Calculated properties

## Na₆AsPO₈ (P23)
DFT (PBEsol) results
electron effective mass: 0.46 m0

## GaB₂Sb₃ (Cc)
SevenNet-l3i5+D3(BJ) (machine-learned potential) results
cell volume per atom: 20.9 Å^3/atom